Computed values

According to r²SCAN+rVV10, trigonal HfTi2SiC4 (P3m1, trigonal) has a hole conductivity effective mass (directional harmonic mean) of 1.200 m0. According to PET-MAD-S 1.6 (machine-learned potential), rhombohedral Sc4Au3Sn (R-3m, rhombohedral) has a cell volume per atom of 20.2 Å^3/atom. At the RS-DDH level, S on the Cl site (SCl) in monoclinic ZnN4H8Cl2 (C2/m, monoclinic) (1 in 6) shows a theoretical E_gap (HOMO-LUMO) of 3.454 eV, a total spin moment ms of the cell of 1 Bohr magnetons and a largest atomic spin magnetic moment of 0.668 Bohr magnetons. According to r2SCAN, a neutral Sr-on-Ba antisite in BaSr2Cu (R3m) (28-atom cell) has an electronic density of states near the Fermi level (within about 0.4 eV) of 1.012 states/eV per atom. At the SG4 level, orthorhombic In2SnO5 (Cmcm, orthorhombic) shows a me* of 0.20 m0. According to PBEsol, a neutral vacant Ge site (VGe) (next to 10 Co) in trigonal Co6NiGe4 (P3m1, trigonal) (33-atom cell, from the pure elements) has an energy of formation of 1.83 eV. At the r2SCAN level, triclinic Nb3S5 (P1, triclinic) shows a cell length a of 5.836 Å, a cell parameter along the b axis of 7.149 Å and a length of lattice vector c of 7.919 Å. According to SG4, tetragonal NaLi2AgI4 (100) (I-42m, tetragonal) (16.5 Å film) has a theoretical lowest direct bandgap of 2.615 eV. At the PET-OMat-S (machine-learned potential) level, tetragonal VCo2Ga3 (P4/mmm, tetragonal) shows a heat of formation of -0.22 eV/atom. At the PBEsol level, rhombohedral CuCrS2 (11-20) (R3m, rhombohedral) (6.9 Å film) shows a largest atomic spin magnetic moment of 2.743 Bohr magnetons. At the LDA level, rhombohedral PdNi3 (11-20) (R-3m, rhombohedral) (7.7 Å film) shows a workfunction of 4.63 eV. According to HSE06, orthorhombic ZnSiO3 (010) (Pnc2, orthorhombic) (7.2 Å film) has a mean NN distance of 1.710 Å, a slab thickness d between the centres of the outermost atoms of 7.155 Å and a minimum distance between any two atoms of 1.595 Å. At the rev-vdW-DF2 level, a neutral F interstitial in Li2HfBr6 (P-31m) (27-atom cell, from the pure elements) shows an energy of formation of -1.36 eV. At the r²SCAN+SOC level, hexagonal HfIrGe (11-20) (P6_3mc, hexagonal) (10.6 Å film) (remark: doubtful: the cells may differ in a second way, such as a distortion that only some of them made, so their differences needn't come from the stated change) shows a workfunction of 4.39 eV. At the r²SCAN+D3(BJ) level, trigonal Mo3VS6Se2 (P3m1, trigonal) shows a cell length a of 3.203 Å and a length of lattice vector c of 24.81 Å. At the r²SCAN+SOC level, Ga on the Al site (GaAl) in tetragonal Ni2CuAl (I4/mmm, tetragonal) (1 in 8) shows an electronic density of states near the Fermi level (within about 0.4 eV) of 0.377 states/eV per atom. At the r2SCAN level, a (100)-oriented film of CaCuAl (about 14 Å thick (on the ordered crystal's own axes), with Ag for the outermost Cu) shows a workfunction of 3.92 eV. At the SevenNet-l3i5 (machine-learned potential) level, Ti2CSb (R-3m) shows a cell volume per atom of 15.1 Å^3/atom. According to MACE-MPA-0 (machine-learned potential), monoclinic Ba2Ag5BiS6 (C2/m, monoclinic) has a bulk elastic modulus of 52 GPa. According to r2SCAN, vanadium on the Ti site in tetragonal TiWPt2Si4 (P4/mmm, tetragonal) (1 in 4) has an electronic density of states near the Fermi level (within about 0.4 eV) of 0.447 states/eV per atom, a spin polarization ratio near the Fermi energy of 3.15 %, a total spin moment ms of the cell of 2.085 Bohr magnetons and a largest atomic spin magnetic moment of 1.557 Bohr magnetons. At the r2SCAN level, monoclinic IrPtCo6Si4 (Pm, monoclinic) shows a theoretical bandgap of 0.00 eV. At the HSEsol level, BaAgSi (P213) shows an electronic density of states near the Fermi level (within about 0.4 eV) of 0.428 states/eV per atom. According to r2SCAN, orthorhombic Pd4Al7Co (Immm, orthorhombic) (close pair) (remark: doubtful) has an electronic density of states near the Fermi level (within about 0.4 eV) of 0.400 states/eV per atom, a spin polarization ratio near the Fermi energy of -6.91 %, a total spin moment ms of the cell of 4.021 Bohr magnetons and an energy of the pair relative to the two isolated defects of -0.190 eV. According to HSE06, rhombohedral LaIrAs2 (11-20) (R-3m, rhombohedral) (4.1 Å film) (remark: doubtful: it includes the strain energy of another functional's geometry) has an E_surf of 1.15 J/m².